Within DFT-PBEsol, Ru₂LaSiAs (I4mm) (at p = 2 GPa) is found to have a volume of 17.4 Å³ per atom. Ba₄PoTe₃ (Pm3̄m) (biaxially strained by +1.6% in the (001) plane) was studied in PET-MAD-S 1.6 (machine-learned potential), where its volume equals 45.4 Å³ per atom.